Compound  Case  Method  Remark  ΔIP vs. bare film (bulk VBM reference, mean of both surfaces) [eV]
freestanding Hf$_{0.5}$Zr$_{0.5}$O$_{2}$ membrane with (101) faces and 8 cation layers, derived from the polar oIII polymorph (Pca2_1)  polar axis c, Hf and Zr in alternate planes, with 1 × (O added as a peroxide) on each face per 37 Å² cell  one-shot HSE06 on r²SCAN+rVV10 orbitals and geometries  not checked against measurements; the bare film is only metastable; it may have no barrier to the lower form; only metastable  0.74
a free-standing (110) film of 6 cation layers cut from tetragonal (P42/nmc) HfO2  indexed on a 3.6 × 3.6 × 5.2 Å cell, with 1 NH3 taken up on each face per 26 Å² cell  HSE06 on r²SCAN+rVV10 geometries  not checked against measurements; it may have no barrier to the lower form; the bare film was held to its symmetry; sensitive to the arrangement of H; only metastable  -1.58